| crystal | theory | result |
|---|---|---|
| lone O ad-atom directly on TaC(100), with no layer in between | r2SCAN+rVV10 | distance to the nearest Ta atom (at the easiest hop's saddle) 1.88 Å; height above the clean surface's outermost atom (at the easiest hop's saddle) 1.51 Å; Bader charge (at the easiest hop's saddle) -1.09 e; magnitude of its Hirshfeld spin moment (at the easiest hop's saddle) 0.00 μB |
| a single Mn adatom on Ta(110) under 1.5% of biaxial compression | r2SCAN+rVV10 | distance to the nearest Ta atom (at its lowest site) 2.66 Å; height above the clean surface's outermost atom (at its lowest site) 2.03 Å; Bader charge (at its lowest site) 0.01 e; magnitude of its Hirshfeld spin moment (at its lowest site) 4.20 μB |